Simulation summary

compound	symmetry	system	expt.	functional	remark	result
(001)-oriented rock-salt silver chloride surface	-	film 10.9 angstroms in thickness	AgCl (Fm-3m): electron affinity 3 eV	DFT-PBEsol	-	CBM depth below vacuum 4.5 eV
InAl2As3	P3m1	(11-20) surface, 4.1 Å film	-	DFT-PBEsol	-	computed minimum direct band gap 1.882 eV
(010)-oriented Pd5PtGe3 surface	Amm2, orthorhombic	film 5.8 angstroms in thickness	-	vdW-DF-cx	doubtful: it includes the strain energy of another functional's geometry	surface energy γ 1.7 J m-2
Ta2Mo2CN3	P3m1	neutral Mo vacancy (site 2 of 2), 32-atom cell, from the pure elements	-	SCAN	doubtful: it includes the strain energy of another functional's geometry	ΔEf 0.5 eV